Simulation summary

compound & space group & method & result \\
\hline
YU$_3$P$_4$ & Cmmm, no. 65 & DFT-r2SCAN & μ_0M_s 0.50 T; spin polarization P at the Fermi energy 62 % \\
Co$_2$NiGa$_2$ & Cmcm, no. 63 & DFT-r2SCAN & μ_0M_s 0.53 T; spin polarization P at the Fermi energy -15 % \\
Pa2NHSe2 & Ibam & DFT-r2SCAN & μ_0M_s 0.21 T; spin polarization P at the Fermi energy 75 % \\
K5NaCe2(SO4)6 & C2/m & r2SCAN+U & μ_0M_s 0.043 T \\